NbAuAl intermetallic (P6<sub>3</sub>/mmc, no. 194) / PBEsol / density of states N(E) averaged over approximately E<sub>F</sub> ± 0.2 eV: 0.674 states/eV per atom / Hill-averaged shear modulus G<sub>H</sub>: 77.12 GPa / aggregate Young's modulus Y (VRH): 201.3 GPa / single-crystal elastic constant C11: 290.0 GPa / single-crystal elastic constant C12: 143.5 GPa / single-crystal elastic constant C13: 114.2 GPa
Zr<sub>2</sub>B<sub>3</sub> (zirconium boride) (Cmcm, no. 63), [001] axis strained by +2%, remaining dimensions unchanged / r2SCAN / density of states N(E) averaged over approximately E<sub>F</sub> ± 0.2 eV: 0.358 states/eV per atom / elastic strain energy: 6.988 meV atom⁻¹ / uniaxial stress σ (positive in tension): 9.397 GPa
Ta<sub>2</sub>HfC (tantalum hafnium carbide) (P6<sub>3</sub>/mmc, no. 194), at 15 GPa / HSEsol / density of states N(E) averaged over approximately E<sub>F</sub> ± 0.2 eV: 0.655 states/eV per atom
Rh<sub>2</sub>Al<sub>3</sub> intermetallic (P-3m1, no. 164) / PBEsol / density of states N(E) averaged over approximately E<sub>F</sub> ± 0.2 eV: 0.574 states/eV per atom
AgZnTe<sub>2</sub> (silver zinc telluride) (I-42d, no. 122), [110] axis strained by +3%, remaining dimensions unchanged / r2SCAN / density of states N(E) averaged over approximately E<sub>F</sub> ± 0.2 eV: 0.672 states/eV per atom / elastic strain energy: 5.249 meV atom⁻¹ / uniaxial stress σ (positive in tension): 1.954 GPa
Fe<sub>3</sub>Ni<sub>2</sub> intermetallic (P4/mmm, no. 123), [100] axis strained by +1.6%, remaining dimensions unchanged / PBEsol / density of states N(E) averaged over approximately E<sub>F</sub> ± 0.2 eV: 0.712 states/eV per atom / spin polarisation in the vicinity of the Fermi level: -17.45 % / largest atomic spin magnetic moment: 2.561 Bohr magnetons / elastic strain energy: 3.417 meV atom⁻¹ / uniaxial stress σ (positive in tension): 5.736 GPa [experimental value: unstrained Fe0.6Ni0.4 (alloy, Fm-3m): ordered moment 2.44 μB (polycrystal, for Fe, 298 K, disordered, neutron scattering)]
LiGe<sub>2</sub> (lithium germanide) (R-3m, no. 166), ε_[0001] = +2%, uniaxial / r2SCAN / density of states N(E) averaged over approximately E<sub>F</sub> ± 0.2 eV: 0.338 states/eV per atom / average band velocity magnitude at E<sub>F</sub>: 6.905 10⁵ m/s / elastic strain energy: 1.060 meV atom⁻¹ / uniaxial stress σ (positive in tension): 1.038 GPa
Hf4AlC2As (P-6m2), on the lattice of Hf4SnC2As / LDA / density of states N(E) averaged over approximately E<sub>F</sub> ± 0.2 eV: 0.432 states/eV per atom
AuCuZn<sub>2</sub> intermetallic (Pmmn, no. 59), (001) biaxial strain, ε = -2.4% / vdW-DF3-opt1 / density of states N(E) averaged over approximately E<sub>F</sub> ± 0.2 eV: 0.270 states/eV per atom
BF<sub>2</sub> (P4<sub>2</sub>/mnm, no. 136) / r2SCAN+rVV10 (remark: doubtful: two programs disagree under rev-vdW-DF2) / density of states N(E) averaged over approximately E<sub>F</sub> ± 0.2 eV: 0.531 states/eV per atom
V<sub>3</sub>Pd<sub>2</sub>Pt intermetallic (P4/mmm, no. 123), ε_[110] = +2.4%, uniaxial / PBEsol / density of states N(E) averaged over approximately E<sub>F</sub> ± 0.2 eV: 0.877 states/eV per atom / elastic strain energy: 4.562 meV atom⁻¹ / uniaxial stress σ (positive in tension): 4.403 GPa
Co<sub>7</sub>Pd<sub>2</sub> intermetallic (P-62m, no. 189) / PBEsol+SOC / density of states N(E) averaged over approximately E<sub>F</sub> ± 0.2 eV: 0.971 states/eV per atom / largest atomic spin magnetic moment: 1.729 Bohr magnetons / maximum absolute m<sub>orb</sub> over all atomic sites: 0.073 Bohr magnetons